{"formula": "hydroxylated m-HfO2(-111) with singly coordinated and bridging OH at 2.3 and 2.3 per nm² respectively, after HF adsorption of 4.6 per nm²", "case": "in-plane supercell area: 1.31 nm2", "xc": "r²SCAN+rVV10", "remark": "a rebuilt layer, which a real surface needn't reach; from a provisional projection", "mean ICOHP of the intact O–Hf back bonds before modification, for surface O bonded to 1 H of the added atoms [eV]": -4.67, "post-modification mean ICOHP of surviving back bonds to Hf at surface O bonded to 1 added H [eV]": -3.14}